First-principles data

adsorbed HBr on TMS-capped α-cristobalite SiO2(101), 2.4 O-TMS/nm² and 2.4 OH/nm² (coverage 0.61 × 10¹⁴ cm⁻², molecular state) was studied in r2SCAN+rVV10 (remark: one of several forms of this termination), where its energy cost of deforming the surface to its adsorbed geometry equals 0.10 eV, its adsorbate contribution to the deformation energy equals 0.02 eV, its interaction term of the adsorption energy, with adsorbate and surface in their deformed geometries equals -0.57 eV, its dispersion component of the adsorption energy from the nonlocal correlation functional equals -0.19 eV, its change in zero-point energy upon adsorption equals 0.05 eV and its highest harmonic ν̃ of the adsorbate equals 2206 1/cm.